DFT results

Formula & Symmetry & System & Functional & Result \\
\hline
ZnSc$_2$CrO$_6$ & C2/c & - & r2SCAN+U & ρ 3.97 g/cm^3; energy relative to the most stable decomposition products 225 meV atom⁻¹ \\
Ti2W13Fe & R-3m & double counting: fixed, bands: pbesol, kelvin: 600 & PBEsol+DMFT at 600 K with a fixed double counting, paramagnetic & DMFT-calculated electronic gap of the paramagnet 0.0 eV; DMFT mass enhancement 1.23; Sommerfeld constant per formula unit calculated within DMFT 31.6 mJ/(mol K²); largest long-lived local moment along one axis in paramagnetic DMFT 0.78 Bohr magnetons; maximum instantaneous local moment along a single axis (DMFT) 1.95 Bohr magnetons \\
RhPtZn$_2$ & P4/mmm & - & DFT-r2SCAN & heat of formation -0.6 eV per atom \\
SrSc$_2$SiO$_6$ & Pnma & - & the learned potential PET-MAD, at its own relaxed structure and not DFT's & MLIP-relaxed volume 13.42 Å3/atom; MLIP formation energy (MLIP-relaxed structures) -3.502 eV per atom; MLIP energy above competing phases (MLIP-relaxed structures) 78 meV atom⁻¹ \\
Co$_7$Pt$_2$B & Cmcm & - & DFT-r2SCAN & net magnetic moment μ 1.3 Bohr magnetons per atom \\
SrNi(SeO4)2 & R-3 & (10-14) surface & r2SCAN+U & surface energy per unit area 0.3 J/m2 \\
Ni2HfO5 & P1 & - & r2SCAN+U & net magnetic moment μ 0.2 Bohr magnetons per atom \\
La$_2$Co$_4$Cu$_5$Ag & Cmmm & - & PBEsol+DMFT at 600 K with a fixed double counting & smaller of the magnetic-ion shares of the valence and conduction band edge states in DMFT, taken as 0 when no gap exists or a wide band sets it 0.00 % \\
Mo$_2$Mn$_4$Zn$_5$Al$_2$B$_2$ & Cmmm & - & DFT-r2SCAN & rigidity modulus 76 GPa; modulus of elasticity 189 GPa \\
K$_2$Na$_6$Bi$_2$O$_4$Te$_3$ & P$\bar{1}$ & - & r2SCAN+rVV10 & ρ 4.16 g/cm^3; energy relative to the most stable decomposition products 113 meV atom⁻¹; cohesive energy 3.14 eV per atom \\
YFe2CAs & Cmcm & - & DFT-r2SCAN & incompressibility 126 GPa \\
Cr$_5$PdGa$_6$ & Immm & double counting: fixed, bands: pbesol, kelvin: 600 & PBEsol+DMFT at 600 K with a fixed double counting, paramagnetic & DMFT-calculated electronic gap of the paramagnet 0.0 eV; largest long-lived local moment along one axis in paramagnetic DMFT 3.55 Bohr magnetons; maximum instantaneous local moment along a single axis (DMFT) 3.78 Bohr magnetons \\